Computed values

* amorphous indium-gallium oxide (1:5 In:Ga), O atom (bonded to 3 Ga; to 4 Ga without the defect; 2.99 Å from the defect) at an O vacancy holding one H (charge -1; as H on metal; the missing O was bonded to 1 In and 2 Ga; nearest metals Ga at 1.6 Å, Ga at 2.0 Å, In at 2.2 Å, Ga at 3.3 Å and Ga at 3.3 Å): HSE06 on r²SCAN geometries (remark: such values missed their lab check; a learned potential made the glass; metals trap two of the electrons, and in HSE06 such forms are almost never as stable as charge +1) ¹⁷O NMR quadrupolar coupling parameter C_Q 3.12 MHz
* a-In–Ga–Zn–O with cation ratio In:Ga:Zn = 3:2:1, O atom (bonded to 1 In, 1 Ga and 2 Zn at 1.83 to 2.21 Å), melt-quench model no. 8, without defects: HSE06 on r²SCAN geometries (remark: such values missed their lab check; a learned potential made the glass) ¹⁷O NMR quadrupolar coupling parameter C_Q -4.22 MHz